DFT results

At the revTPSS level, Sn2GeCSi4O16 (C2) (remark: doubtful: it includes the strain energy of another functional's geometry) shows an E_f of -2.02 eV per atom.
According to PBE, substitutional nickel on the silicon site in tetragonal Si2W (I4/mmm, #139) (25% Ni doping, -3.6% biaxial strain in the (001) plane) has an electronic DOS in a window of about ±0.4 eV centered on the Fermi energy of 0.790 states/eV per atom.